Calculated properties

At the PBEsol level, a (1 0 0)-oriented surface of Al6 P5 Sb1 [C2, no. 5] (t_film = 17.7 Å) shows a valence band maximum below the vacuum level of 5.3 eV. According to PBEsol, the (100) surface of AlB2N2P [I-4m2] (8.9 Å film) has a valence band maximum below the vacuum level of 4.3 eV. According to PBEsol, the (110) surface of wolframite-type MgMoO4 [P2/c] (7.2 Å film) has a valence band maximum below the vacuum level of 7.4 eV. At the HSE06+D3 level, a sheet of Hf3ZrTiSe10 [Cm] (2 layers) shows a valence band maximum below the vacuum level of 5.9 eV. According to LDA, a free-standing 2D crystal of S1 Te1 W1 [Pmma, no. 51] (3-layer) has a valence band maximum below the vacuum level of 5.0 eV. At the PBEsol level, a (0 1 0)-oriented surface of Cl2 H3 Rb5 [C2/m, no. 12] (t_film = 6.5 Å) (remark: doubtful: the cells may differ in a second way, such as a distortion that only some of them made, so their differences needn't come from the stated change) shows a valence band maximum below the vacuum level of 3.4 eV. At the r2SCAN level, a (0 1 0)-oriented surface of As1 Cu1 O4 Pb1 [P1̄, no. 2] (t_film = 11.4 Å) shows a valence band maximum below the vacuum level of 5.6 eV. According to TASK, a (1 1 0)-oriented surface of Pb1 Po1 [Fm3̄m, no. 225] (t_film = 13.9 Å) has a valence band maximum below the vacuum level of 4.6 eV. At the HSE06 level, the P_O defect (site 1 of 3) in a sheet of As1 O2 (1 in every 16 substituted) (remark: doubtful) shows a valence band maximum below the vacuum level of 8.2 eV. According to HSE06, the (100) surface of Sc2Te3 [Fddd] (6.1 Å film) has a valence band maximum below the vacuum level of 5.1 eV. At the HSE12s level, a (1 1 0)-oriented surface of Ba2 O7 V2 [C2/m, no. 12] (t_film = 18.5 Å) shows a valence band maximum below the vacuum level of 6.9 eV. According to r2SCAN, the Cl_S defect (next to 2 Hf and 1 Zr) in a sheet of Hf1 S6 Ti1 Zr1 (3.33% Cl doping) has a valence band maximum below the vacuum level of 5.6 eV. According to HISS+SOC, the (100) surface of RbMgAgTe2 [I-4m2] (13.4 Å film) has a valence band maximum below the vacuum level of 4.9 eV. According to WC, a (1 0 0)-oriented surface of Mg3 S2 Se1 [Immm, no. 71] (t_film = 9.3 Å) has a valence band maximum below the vacuum level of 4.9 eV. At the PBEsol+D3 level, a (0 1 0)-oriented surface of Cu2 Mg1 S1 Se3 Si1 [Cm, no. 8] (t_film = 7.9 Å) shows a valence band maximum below the vacuum level of 5.5 eV. According to r2SCAN+D4, the (110) surface of CdSiP2 [I-42d] (10.0 Å film) has a valence band maximum below the vacuum level of 5.6 eV.